Calculated properties

According to harmonic transition-state theory on rev-vdW-DF2, the reaction Ru(C2H5)Cp(CO)2* → Ru(cyclo[CCHCHCHCH])(C2H5)(CO)2* + H* on Ru(0001) precovered with 3.8 NH per nm² (simulation cell of 1.59 nm² in the surface plane) (remark: this method missed its lab check on clean surfaces' barriers; the barrier may be too high, as the path starts above the reactants' lowest state; may be too fast, as any rise to the separated fragments isn't counted) has a log10 of the forward rate constant in s⁻¹ (200 °C) of 9.3, a log10 of the forward rate constant in s⁻¹ (300 °C) of 10.0, a log10 of the forward rate constant in s⁻¹ (400 °C) of 10.4 and a log10 of the reaction probability per collision from the gas (300 °C, if the layer doesn't block it) of 0.0.
At the transition-state theory on ωB97M-V//r2SCAN+rVV10 level, the reaction C11H19O2* + H2O → Hthd + OH* at a full inhibitor layer of 2,2,6,6-tetramethyl-3,5-heptanedione (enol) (bound by Hthd + OH* → C11H19O2* + H2O; 1.4 per nm²) on a-SiO2 with an OH site density of 4.1 sites/nm² (1.45 nm² periodic slab, gas held at 10 Pa) (remark: r2SCAN+rVV10 missed its lab check on layers' densities and losses; one patch of a glass that a learned potential made; the reference surface relaxed to a lower form; the slab has a lower form) shows a Arrhenius activation energy of the reaction from the adsorbed state (250 °C) of 1.26 eV, a log10 of the rate constant of the reaction from the adsorbed state in s⁻¹ (250 °C) of -1.0, a log10 of the reverse rate constant in s⁻¹ (250 °C) of 0.9, a Arrhenius activation energy of desorption of the gaseous product (250 °C) of 0.70 eV, a log10 of the rate constant of desorption of the gaseous product in s⁻¹ (250 °C) of 11.4 and a log10 of the reaction probability per collision (250 °C) of -13.2.